We ran r2SCAN on orthorhombic PdSnS (#29) and found that its shear modulus G is 50.5 GPa, its Young's modulus E is 131 GPa, its Poisson's ratio (μ) is 0.29, its ρ is 7.26 g/cc, its bulk modulus (K) is 104 GPa and its universal elastic anisotropy (AU) is 0.29.
We ran r2SCAN on monoclinic Ti₂CoAs (#11) and found that its shear modulus G is 80.0 GPa, its Young's modulus E is 203 GPa, its Poisson's ratio (μ) is 0.27, its ρ is 6.45 g/cc, its bulk modulus (K) is 144 GPa and its universal elastic anisotropy (AU) is 0.55.
When trigonal Pb₃Ga₃Ge₂SbO₁₄ (#150) is calculated with r2SCAN, the shear modulus G is 40.6 GPa, the Young's modulus E is 107 GPa, the Poisson's ratio (μ) is 0.32, the ρ is 6.90 g/cc, the bulk modulus (K) is 97.5 GPa and the universal elastic anisotropy (AU) is 0.19.
When orthorhombic Sc₆Cu₅Ge (#71) is calculated with r2SCAN, the shear modulus G is 42.4 GPa, the Young's modulus E is 111 GPa, the Poisson's ratio (μ) is 0.31, the ρ is 5.30 g/cc, the bulk modulus (K) is 95.2 GPa and the universal elastic anisotropy (AU) is 0.71.
We ran r2SCAN+rVV10 on triclinic C₁₃H₁₃FN₂OS (#2) and found that its shear modulus G is 5.5 GPa, its Young's modulus E is 14.0 GPa, its Poisson's ratio (μ) is 0.27, its ρ is 1.37 g/cc, its bulk modulus (K) is 10.0 GPa and its universal elastic anisotropy (AU) is 1.9.
When orthorhombic Y₂WO₆ (#19) is calculated with r2SCAN, the shear modulus G is 66.6 GPa, the Young's modulus E is 174 GPa, the Poisson's ratio (μ) is 0.30, the ρ is 6.50 g/cc, the bulk modulus (K) is 148 GPa and the universal elastic anisotropy (AU) is 0.02. Experiment gives Y2WO6 (P21/m) a density of 6630 kg/m³.
We ran r2SCAN on hexagonal SrLaSn (#194) and found that its shear modulus G is 19.2 GPa, its Young's modulus E is 49.5 GPa, its Poisson's ratio (μ) is 0.29, its ρ is 5.67 g/cc, its bulk modulus (K) is 39.2 GPa and its universal elastic anisotropy (AU) is 0.79.
When orthorhombic V₃Ni₄Si₄ (#71) is calculated with r2SCAN, the shear modulus G is 102 GPa, the Young's modulus E is 255 GPa, the Poisson's ratio (μ) is 0.26, the ρ is 6.08 g/cc, the bulk modulus (K) is 173 GPa and the universal elastic anisotropy (AU) is 0.15.
We ran r2SCAN on L12 TaRh3 (Pm-3m) and found that its shear modulus G is 165 GPa, its Young's modulus E is 416 GPa, its Poisson's ratio (μ) is 0.26, its ρ is 14.1 g/cc, its bulk modulus (K) is 287 GPa and its universal elastic anisotropy (AU) is 0.32.
When tetragonal LaCuAsF (#129) is calculated with r2SCAN, the shear modulus G is 53.5 GPa, the Young's modulus E is 137 GPa, the Poisson's ratio (μ) is 0.28, the ρ is 7.06 g/cc, the bulk modulus (K) is 102 GPa and the universal elastic anisotropy (AU) is 0.36.
We ran r2SCAN on MgPd3Ga2 (P-3m1) and found that its shear modulus G is 35.6 GPa, its Young's modulus E is 98.5 GPa, its Poisson's ratio (μ) is 0.38, its ρ is 9.04 g/cc, its bulk modulus (K) is 139 GPa and its universal elastic anisotropy (AU) is 3.1.
When CrGeS3 (R-3) is calculated with r2SCAN+rVV10, the shear modulus G is 25.8 GPa, the Young's modulus E is 64.4 GPa, the Poisson's ratio (μ) is 0.25, the ρ is 3.79 g/cc, the bulk modulus (K) is 33.1 GPa and the universal elastic anisotropy (AU) is 5.6.
When tetragonal BaPdZnSn₂ (#129) is calculated with r2SCAN, the shear modulus G is 26.0 GPa, the Young's modulus E is 68.4 GPa, the Poisson's ratio (μ) is 0.32, the ρ is 7.27 g/cc, the bulk modulus (K) is 61.9 GPa and the universal elastic anisotropy (AU) is 0.17.
When tetragonal Sc₄Co₃Ga (#123) is calculated with r2SCAN, the shear modulus G is 64.8 GPa, the Young's modulus E is 158 GPa, the Poisson's ratio (μ) is 0.22, the ρ is 5.39 g/cc, the bulk modulus (K) is 94.9 GPa and the universal elastic anisotropy (AU) is 0.02.
When monoclinic Hf₂ZrNiPd₃As₄ (#6) is calculated with r2SCAN, the shear modulus G is 58.0 GPa, the Young's modulus E is 152 GPa, the Poisson's ratio (μ) is 0.31, the ρ is 9.65 g/cc, the bulk modulus (K) is 136 GPa and the universal elastic anisotropy (AU) is 0.19.
We ran r2SCAN on cubic Ti₃CoAl₂C (#227) and found that its shear modulus G is 109 GPa, its Young's modulus E is 271 GPa, its Poisson's ratio (μ) is 0.24, its ρ is 4.84 g/cc, its bulk modulus (K) is 176 GPa and its universal elastic anisotropy (AU) is 0.06.